Task: estimate the DFT (r2SCAN) result for interstitial O at the Σ5 (310)[001] symmetric tilt grain boundary in bcc Mo (coverage of 1 O per 0.31 nm² of grain boundary, strained in tension perpendicular to the boundary at 0 K without Poisson contraction, 52-site bicrystal supercell with a smallest lateral dimension of 5.2 Å and boundaries separated by 13 Å) (remark: a rearranged structure's, as it gave way in part first, so it may depend much on the loading steps).
Answer: average of the two in-plane normal stresses at the normal-stress maximum, tension positive 14.8 GPa and shear stress on the boundary plane at the peak normal stress 0.0 GPa

Q: What does DFT (r2SCAN) give for a perfect crystal of WC-type TaN (pure uniaxial strain normal to (0001) at 0 K, in the smallest cell, which cannot slip)?
A: The average of the two in-plane normal stresses at the normal-stress maximum, tension positive is 9.4 GPa.